Calculated properties

Within harmonic transition-state theory on rev-vdW-DF2, the reaction Ru(PhEt)(chd)* → Ru(cyclo[C(CH2CH2)CHCHCHCHCH])(chd)* + H* on Ru(10-15) precovered with 5.9 CO per nm² (1.69 nm² cell, PhEt: ethylbenzene, chd: 1,3-cyclohexadiene) (remark: this method missed its lab check on clean surfaces' barriers; may be too fast, as any rise to the separated fragments isn't counted) is found to have a log10 of the reactive sticking probability at 300 °C, assuming no blocking by the layer of 0.0.